DFT (PBEsol) predicts that a neutral lanthanum vacancy defect in La3Y2Sn3 (P6_3/mcm, No. 193) (32-atom cell, μi = μi(pure element)) has a formation energy of 2.63 eV.
HSE06 hybrid DFT predicts that a neutral Sn vacancy in Ba2Ag4SnGe3 (P-4m2) (40-atom cell, from the pure elements) (remark: doubtful: it includes the strain energy of another functional's geometry) has a formation energy of 1.09 eV.
r2SCAN meta-GGA predicts that a neutral Al vacancy (site 1 of 3) in Sr2Pt3NiAl4 (P-4m2) (30-atom cell, from the pure elements) has a formation energy of 2.08 eV.
r2SCAN-L gives a neutral silver vacancy defect in Ag4Cu (C2/m, No. 12) (Cu-rich case, periodic cell with 30 atoms) (remark: doubtful: it includes the strain energy of another functional's geometry) a formation energy of 0.77 eV.
DFT (PBEsol) predicts that the neutral strontium self-interstitial in Sr4Zn2AlSi5 (P-6m2, No. 187) (36-atom cell, μi = μi(pure element)) has a formation energy of 2.07 eV.
DFT (PBEsol) gives neutral lithium in an interstitial position in SrCaSiO4 (P2_1/m, No. 11) (28-atom cell, μi = μi(pure element)) a formation energy of 1.20 eV.
rVV10 gives a neutral oxygen vacancy defect in RbO8 (P4/mmm, No. 123) (O-rich case, periodic cell with 36 atoms) a formation energy of 1.68 eV.
PET-MAD-S 1.6 (machine-learned potential) gives a neutral sulfur vacancy defect (site 1 of 2) in Ge3SSeTe (P1, No. 1) (36-atom cell, μi = μi(pure element)) a formation energy of 2.06 eV.
DFT (PBEsol) gives a neutral iridium vacancy defect in Zr3IrN (Cmcm, No. 63) (30-atom cell, μi = μi(pure element)) a formation energy of 2.88 eV.
HSE06 hybrid DFT gives the neutral niobium self-interstitial in Nb8AsP7 (Amm2, No. 38) (32-atom cell, μi = μi(pure element)) (remark: doubtful: it includes the strain energy of another functional's geometry) a formation energy of 5.76 eV.
rev-vdW-DF2 gives a neutral copper antisite on the aluminum site (next to 11 Al, 2 Cu and 2 Ru) in RuIrCu2Al8 (C222, No. 21) (36-atom cell, μi = μi(pure element)) (remark: doubtful: it includes the strain energy of another functional's geometry) a formation energy of 0.92 eV.
HSE06 hybrid DFT predicts that a neutral magnesium vacancy defect in MgZr3O (Pm-3m, No. 221) (35-atom cell, μi = μi(pure element)) (remark: doubtful: it includes the strain energy of another functional's geometry) has a formation energy of 2.66 eV.
MACE-MPA-0 (machine-learned potential) predicts that neutral xenon in an interstitial position in Hf3Cu2Zn3 (P-62m, No. 189) (24-atom cell, μi = μi(pure element)) (remark: doubtful: it relaxed to a cell whose proportions differ from the given one's by over 8%) has a formation energy of 0.11 eV.
rev-vdW-DF2 gives a neutral copper vacancy defect in ZrCuGa (Imm2, No. 44) (24-atom cell, μi = μi(pure element)) (remark: doubtful: it includes the strain energy of another functional's geometry) a formation energy of 1.49 eV.
r2SCAN meta-GGA gives a neutral phosphorus antisite on the indium site (site 3 of 3) in In3Ga4P5As2 (Cm, No. 8) (42-atom cell, μi = μi(pure element)) a formation energy of 2.02 eV.
DFT-LDA predicts that a neutral H vacancy in RbInBiH (R3m) (32-atom cell, from the pure elements) (remark: doubtful: it includes the strain energy of another functional's geometry) has a formation energy of 0.63 eV.